gaseous FeCpMe(CO), name: carbonyl(cyclopentadienyl)(methyl)iron by ωB97M-V//ωB97X-D3(BJ) (remark: the singlet is spin-contaminated, so the true gap is probably about twice this) -> E(singlet) − E(triplet) 0.42 eV
one Zr atom on an ideal, vacancy-free GaS ML membrane (freestanding) by r²SCAN+rVV10 (remark: not checked against measurements; the atom pulls one of the sheet's from its place; a trap on the path costs more to leave; assumes that the spin changes freely) -> barrier to cross the sheet from its landing position 0.96 eV
rock-salt phase of MgO, (111) film, +1% epitaxial strain, R-3m structure by DD-PBE0 on r²SCAN+rVV10 geometries (remark: not checked against measurements) -> calculated band gap E_g 7.84 eV
(2,4-dimethylpentadienyl)(ethylcyclopentadienyl)ruthenium adsorbed on Si(100)-(2×1), with one H on each dimer atom, coverage 0.85 per nm², intact by rev-vdW-DF2//r²SCAN+rVV10 (remark: not checked against measurements) -> adsorption energy (negative if bound) -0.64 eV
elementary step AlCl2F* → AlClF* + Cl* on the Al-terminated (110) surface of γ-TiAl by harmonic transition-state theory on optB88-vdW//rev-vdW-DF2 (remark: the same calculation in rev-vdW-DF2 missed its lab check on barriers) -> log10 k_fwd (s⁻¹) at 200 °C 9.5, log10 k_fwd (s⁻¹) at 300 °C 10.1, log10 k_fwd (s⁻¹) at 400 °C 10.5, log10 of the reverse reaction rate per site in s⁻¹ at unit coverages and 300 °C 11.8, log10 of the reactive sticking coefficient at 300 °C 0.0
hexagonal close-packed Ru, substitutional Cd dopant by RPBE (remark: the same calculation in PBEsol missed its lab check) -> relaxation volume 5.5 Å³, rate of change of formation energy with (001) in-plane biaxial tensile strain -109 meV/%, strain derivative of the defect formation energy under uniaxial tension along [100] -41 meV/%
CsCl-type RuSi in No. 221 by PBEsol + Boltzmann transport (remark: the same calculation in r2SCAN missed its lab check) -> phonon contribution to the electrical resistivity at 295 K 4.14 uOhm cm, phonon contribution to the electrical resistivity at 373 K 5.44 uOhm cm, phonon contribution to the electrical resistivity at 673 K 10.3 uOhm cm
CuAl2 in No. 140, Ru at the Al position, element-rich limits at μ_i = μ_i(pure element) or where a vacancy formation energy reaches zero, other compounds neglected by r2SCAN (remark: not checked against measurements) -> solution energy of Ru under Cu-rich conditions, relative to bulk Ru -0.27 eV, solution energy of Ru under Al-rich conditions, relative to bulk Ru -0.03 eV